Calculated properties

TiGeTe4, point defect Te_{Ti}⁰ in a sheet, pure-element reservoirs, 36-atom supercell by PBEsol → E_form 3.33 eV
InAl3Sb4 in I-42m, neutral Al vacancy (site 1 of 2), 32-atom cell, from the pure elements by r2SCAN → E_form 2.93 eV